Computed values

Crystal & Space group & Method & Result \\
\hline
SnSi$_4$C$_3$Ge$_2$ & P3m1 & GFN1-xTB (tight binding) & DOS near E$_F$ (about ±0.2 eV) 0.206 states/eV per atom \\
WMoBi$_2$Cl$_2$ & P-6m2 & rVV10 & DOS near E$_F$ (about ±0.2 eV) 0.942 states/eV per atom; degree of spin polarisation around E$_F$ 20.81 %; maximum local spin moment 0.685 Bohr magnetons \\